First-principles data

an isolated pair of neutral Y and Ba atoms, lowest electronic state found, relative to the separate atoms / scalar-relativistic PBE0 (remark: not checked against measurements) / two-body interaction energy at 2.4 Å separation: 0.954 eV / two-body interaction energy at 2.6 Å separation: 0.037 eV / two-body interaction energy at 2.8 Å separation: -0.382 eV
isolated Ne⁰–Sc⁰ atom pair, lowest electronic state found, relative to the separated-atom limit / scalar-relativistic CCSD(T) (remark: not checked against measurements) / two-body interaction energy at 2.6 Å separation: 0.249 eV / two-body interaction energy at 2.8 Å separation: 0.171 eV / two-body interaction energy at 3 Å separation: 0.115 eV / two-body interaction energy at 3.25 Å separation: 0.066 eV
isolated Cs⁰–W⁰ atom pair, lowest electronic state found, relative to the separated-atom limit / scalar-relativistic MP2 (remark: not checked against measurements; lacks spin-orbit coupling, which matters here) / two-body interaction energy at 2 Å separation: 5.173 eV / two-body interaction energy at 2.2 Å separation: 2.010 eV / two-body interaction energy at 2.4 Å separation: 0.645 eV
isolated S⁰–Ti⁰ atom pair, lowest electronic state found, relative to the separated-atom limit / scalar-relativistic MP2 (remark: not checked against measurements) / two-body interaction energy at 1.6 Å separation: -0.155 eV / two-body interaction energy at 1.8 Å separation: -3.517 eV
isolated Co⁰–Cu⁰ atom pair, lowest electronic state found, relative to the separated-atom limit / scalar-relativistic PBE0 (remark: not checked against measurements) / two-body interaction energy at 2 Å separation: -1.087 eV
isolated Xe⁰–W⁰ atom pair, lowest electronic state found, relative to the separated-atom limit / scalar-relativistic r2SCAN (remark: not checked against measurements; lacks spin-orbit coupling, which matters here) / two-body interaction energy at 1.2 Å separation: 141.2 eV / two-body interaction energy at 1.3 Å separation: 96.46 eV / two-body interaction energy at 1.4 Å separation: 65.91 eV / two-body interaction energy at 1.5 Å separation: 44.84 eV / two-body interaction energy at 1.6 Å separation: 30.44 eV / two-body interaction energy at 1.8 Å separation: 14.10 eV
an isolated pair of neutral Cu and In atoms, lowest electronic state found, relative to the separate atoms / scalar-relativistic ωB97M-V (remark: not checked against measurements) / two-body interaction energy at 1.3 Å separation: 40.42 eV / two-body interaction energy at 1.4 Å separation: 25.51 eV / two-body interaction energy at 1.5 Å separation: 16.02 eV / two-body interaction energy at 1.6 Å separation: 9.658 eV / two-body interaction energy at 1.8 Å separation: 2.756 eV / two-body interaction energy at 2 Å separation: -0.234 eV
isolated S⁰–Os⁰ atom pair, lowest electronic state found, relative to the separated-atom limit / scalar-relativistic MP2 (remark: not checked against measurements; lacks spin-orbit coupling, which matters here) / two-body interaction energy at 1.8 Å separation: -3.563 eV / two-body interaction energy at 2 Å separation: -4.348 eV